Computed values

a-In-Ga-O (cation ratio In:Ga = 3:1), O atom (of those within 4 Å) whose 1s level changes most at an O vacancy (charge 0)
functional: r2SCAN ΔSCF
remark: not checked against measurements; a learned potential made the glass; some sites may ionize in a larger cell; some sites aren't minima in HSE06; some sites include a lasting rearrangement of the glass
average O 1s chemical shift from the mean oxygen binding energy in the defect-free film (28 sites): 0.01 eV
lowest O 1s core-level shift among 28 sites, relative to the mean O 1s binding energy of the defect-free film: -1.50 eV
maximum ΔEB(O 1s) over 28 sites, referenced to the mean for O in the defect-free film: 0.62 eV
1σ spread of the O 1s core-level binding-energy shift over 28 sites: 0.39 eV
average O 1s BE shift for the 10 sites with 2 In and 1 Ga nearest neighbors (vs. the O mean in the defect-free film): -0.02 eV
average O 1s BE shift for the 3 sites with 2 In and 2 Ga nearest neighbors (vs. the O mean in the defect-free film): 0.17 eV

a-In-Ga-O (cation ratio In:Ga = 1:1), O atom (bonded to 2 In and 1 Ga; 2.38 Å from the defect) at interstitial H (charge -1; as H on metal; nearest metals Ga at 1.7 Å, In at 1.9 Å, Ga at 2.9 Å, Ga at 3.0 Å and In at 3.5 Å)
functional: r²SCAN
remark: such values missed their lab check; a learned potential made the glass; usually not the lowest form at this charge
¹⁷O quadrupolar coupling constant C_Q: 3.01 MHz
EFG asymmetry parameter η: 0.64

(101) face of alpha-cristobalite SiO₂ carrying 4.9 hydroxyls per square nanometre as single silanols, C atom (in a molecule with no bond to the surface; bonded to 2 H, C and Ru) of intact adsorbed RuCpEt(CO)2, surface coverage 0.61 nm⁻²
functional: HSE06 ΔSCF on r2SCAN+rVV10 geometries
remark: its lab check passed, but had no case like this
C 1s binding energy (referenced to the vacuum level of the adsorbate-free surface, calibrated to one measured line): 289.66 eV

V_O–H pair near the monoclinic HfO₂(001)/amorphous SiO₂ heterointerface, 0.5 Å from interface 2, on the monoclinic HfO₂ side
functional: HSE
remark: one site in one model; the passivant doesn't stay bonded at the defect; its depth differs with its charge; this method missed its lab check
Fermi-contact term A_iso for Si-29, atom of highest spin density, q = +2: -1381.1 MHz

a-Ga-Zn-O (cation ratio Ga:Zn = 1:1), O atom (bonded to 1 Ga and 3 Zn; 3.73 Å from the defect) at interstitial H (charge -1; as a hydroxyl; nearest metals Ga at 2.5 Å, Ga at 2.6 Å, Zn at 2.6 Å, Zn at 2.9 Å and Zn at 3.4 Å)
functional: r²SCAN
remark: not checked against measurements; a learned potential made the glass; metals trap two of the electrons; includes a lasting rearrangement of the glass; without the cell's charged background, about 0.2 eV higher per unit of positive charge; with the core hole its sign may differ
initial-state O 1s core-level shift (CLS) from the mean O binding energy in the defect-free film: -0.57 eV
initial-state O 1s core-level binding energy shift relative to the same atom in the defect-free structure: 0.01 eV

bare AlAs (110) surface, reaction GaCl(g) → GaCl* (adsorption of a growth species), simulation cell of area 1.36 nm²
functional: r2SCAN+rVV10
remark: not checked against measurements
ΔEad, negative if the adsorbate is bound: -1.81 eV

F_O defect in a-In-Ga-Zn-O with a cation ratio of In:Ga:Zn = 2:1:2, averaged over sites
functional: HSE06 (relaxed in HSE06) + transition-state theory with r2SCAN prefactors
remark: a learned potential made the glass; not checked against measurements; a lower hop is often missed; one hop doesn't show how mobile it is
log10 of the F jump frequency per second via the lowest-barrier path, q = +1, at 100 °C: -6.5
log10 of the F jump frequency per second via the lowest-barrier path, q = +1, at 250 °C: -0.8
log10 of the F jump frequency per second via the lowest-barrier path, q = +1, at 400 °C: 2.3

ordered Hf₀.₅Zr₀.₅O₂ in Pc, N(O), 2Hf+1Zr-coordinated O site (mean 2.11 Å), net spin polarization 0 μB in the +1 charge state and 1 μB in the 0 charge state
functional: HSE
remark: a lower electronic state was found; one charge is never the lowest (negative U); one vibration describes it poorly; from an extrapolated curve; such values missed their lab check
HR factor, q = 0, starting at the q = +1 geometry: 110

amorphous In-Zn oxide (In:Zn = 1:2), O atom (bonded to 1 In and 3 Zn at 1.99 to 2.27 Å), defect-free, quenched sample 5
functional: r²SCAN
remark: such values missed their lab check; a learned potential made the glass; the sign means little, as η is near 1
¹⁷O quadrupolar coupling constant C_Q: -3.78 MHz
EFG asymmetry parameter η: 0.99

amorphous Al₂O₃ with a surface OH density of 7.2 nm⁻², surface O atom (bonded to H and Al, and to Mo of the adsorbate; 0.6 Å below the adsorbate-free surface's top heavy atom) beside reacted Mo(NtBu)2(NMe2)2 (turned into C12H31MoN4 (with H from the slab, on O)), surface coverage 0.45 nm⁻²
functional: PBEsol ΔSCF on r2SCAN+rVV10 geometries
remark: its lab check passed, but had no case like this; one small patch, and a learned potential made the glass; the surface is metastable, as it has a lower form; other products may be lower
O 1s binding energy (referenced to the vacuum level of the adsorbate-free surface, calibrated to one measured line): 536.96 eV
O 1s chemical shift referenced to the substrate's own O 1s line: 0.91 eV

intact O site in the near-interface region of HfO₂ on Si(001), 0.0 Å into the Si from interface 1, the upper (001) face of Si against HfO2, total charge +1, reaction: H in a bond of the channel → H on the interface's O
functional: HISS + transition-state theory with a kT/h prefactor
remark: one path at one site in one model; an end point may not be fully relaxed; the products have a lower arrangement; not checked against measurements
log10 k_−1 (k_−1 in s⁻¹, reverse step, ZPE-corrected) at 125 °C: 3.6
log10 k_−1 (k_−1 in s⁻¹, reverse step, ZPE-corrected) at 400 °C: 7.7

amorphous In-Ga-Zn-O (In:Ga:Zn = 3:2:1), In atom (bonded to 5 O at 2.06 to 2.32 Å) (the lower in coupling of 2 such), pristine, quenched model 7
functional: HSE06 on r2SCAN geometries
remark: such values missed their lab check, which had only other elements; a learned potential made the glass
¹¹⁵In NMR quadrupolar coupling parameter C_Q: -364 MHz

anatase TiO2 in I41/amd, Fe on Ti's site, net spin 4 μB at charge +2 and 3 μB at charge +1
functional: r²SCAN
remark: the same atoms are lower as another defect; the spin is unsure
mass-weighted displacement ΔQ between charge states +2 and +1: 1.82 amu^½ Å
maximum atomic displacement between charge states +2 and +1: 0.18 Å

initially bare diamond(100), with symmetric dimers (2×1), then modified (added F: 15.8 per nm²), recoil ejection of F from the surface, 1.01 nm² slab at 0 K, outermost F with 1 bond to substrate C, launched at 5.482 eV along the outward normal, single run
functional: r2SCAN molecular dynamics
potential energy change ΔV at 7.74 fs along the trajectory: 1.86 eV
potential energy change ΔV at 18.48 fs along the trajectory: 3.91 eV
potential energy change ΔV at 36.38 fs along the trajectory: 4.59 eV
potential energy change ΔV at 59.78 fs along the trajectory: 4.77 eV
potential energy change ΔV at 88.37 fs along the trajectory: 4.79 eV

interstitial H atom beneath the PtSi(011) surface with Si termination, b shortest, c longest (b < a < c), H layer of 10.1 nm⁻², 8 per cell, least tightly bound atom in the most stable site at depth ≤ 2.37 Å, with the others still on the surface
functional: r2SCAN+rVV10 on rescaled rev-vdW-DF2 geometries
remark: the same calculation in rev-vdW-DF2 missed its lab check on pure metals; reference state: metastable, as a structure with two adatoms bonded lies lower
energy relative to adsorbed H: 1.18 eV

ligand-exchange intermediate for MoH(O)₂Br(g) + BH₃(g) → MoH₂(O)₂(g) + BH₂Br(g), 2S+1 = 1, both reactant-side and product-side bonds present
functional: ωB97X-D3(BJ)
Mo-Br bond length (bond that breaks during the reaction): 2.56 Å
bond order (Mayer) of the Mo–Br bond broken on going from reactants to products: 0.61
B-H bond length (bond that breaks during the reaction): 1.24 Å
bond order (Mayer) of the B–H bond broken on going from reactants to products: 0.79
Mo–H distance (bond formed in the reaction): 2.15 Å
MBO(Mo–H) for the bond formed during the reaction: 0.17